Simulation summary

Compound  Space group  System  Method  Result
BaBe8As2P4  Immm  temperature: 300  Boltzmann equation in r2SCAN+rVV10  r2SCAN+vdW average phonon linewidth-to-frequency ratio at room temperature 1.4 %; Wigner coherence term as a fraction of the total lattice thermal conductivity at room temperature (r2SCAN, Boltzmann transport) 3.09 %
ordered Cd₀.₃₇₅Zn₀.₆₂₅Br₂  C2, no. 5  temperature: 300  Boltzmann equation in r2SCAN+rVV10  r2SCAN+vdW average phonon linewidth-to-frequency ratio at room temperature 4.7 %; relative coherence contribution to the lattice thermal conductivity at room temperature (dispersion-corrected r2SCAN) 53 %
In₃Tl₃Cd₇RbSb₁₃  R3m, no. 160  temperature: 300  Boltzmann equation in r2SCAN+rVV10  r2SCAN+vdW average phonon linewidth-to-frequency ratio at room temperature 11.1 %
Sr4Ca2Cd3Sb6  Pm  temperature: 300  Boltzmann equation in r2SCAN+rVV10  r2SCAN+vdW average phonon linewidth-to-frequency ratio at room temperature 2.8 %; relative coherence contribution to the lattice thermal conductivity at room temperature (dispersion-corrected r2SCAN) 36 %